First-principles data

With DFT-PBEsol, we obtain for gadolinium bismuthide (No. 225) a magnetic moment of 3.49 μ_B/atom.
With rev-vdW-DF2, we obtain for a 2D slab of Ge2SeTe (ε_biax = +1% in plane) a hole effective mass (harmonic mean over directions) of 0.157 m_e, an energy difference ΔE with respect to the unstrained lattice of 1.448 meV per atom and a mean in-plane stress (σxx + σyy)/2 (negative in compression) of 1.139 N/m.